Computed values

At the r2SCAN+rVV10 with HSE06 band edges level, HfNCl on MoS2 shows a conduction band lineup (HfNCl measured from MoS2) of 0.074 eV.

According to r²SCAN, InP(001) contacted by ZrC has an areal energy density of the interface of 0.12 J/m^2.

According to HSE06 with spin–orbit coupling, In0.1875Al0.8125As0.8125P0.1875/In0.875Ga0.125P on In0.375Ga0.625As(001) has a conduction band lineup (In0.875Ga0.125P measured from In0.1875Al0.8125As0.8125P0.1875) of -0.368 eV, a valence band lineup (In0.1875Al0.8125As0.8125P0.1875 measured from In0.875Ga0.125P) of 0.013 eV, a calculated bandgap of In0.1875Al0.8125As0.8125P0.1875 of 1.808 eV and a calculated bandgap of In0.875Ga0.125P of 1.453 eV.

At the r2SCAN with HSE06 band edges level, ZnO(10-10) contacted by MgB2 (remark: this method failed its lab check) shows an n-type SBH of -0.05 eV and a p-type SBH of 2.55 eV.

At the r2SCAN+rVV10 level, Dy(10-11) [P63/mmc] on CaGa2As2(11-20) [R-3m] (remark: this method failed a lab check: work of separation) shows a separation work of 2.24 J/m^2.

According to r2SCAN+rVV10, In(001) [I4/mmm] on BaS3(001) [P-421m] (remark: this method failed a lab check: work of separation) has a separation work of 0.84 J/m^2.

According to r2SCAN+rVV10, RbNdS2(10-14) [R-3m] on Rb2S(111) [Fm-3m] has a separation work of 0.38 J/m^2, a smallest cross-interface atomic separation of 3.06 Å and a dipole potential step across the interface of 1.68 eV.

At the r2SCAN+rVV10 level, WN(10-12) [P-6m2] on CrSb(10-10) [P63/mmc] shows a separation work of 3.16 J/m^2, a smallest cross-interface atomic separation of 2.68 Å and a ΔΦ (WN relative to CrSb) of -0.49 eV.